tetragonal ordered AlP<sub>0.8</sub>As<sub>0.2</sub> (space group No. 82), under 1.5 GPa pressure; RS-DDH; theoretical lowest direct bandgap: 2.608 eV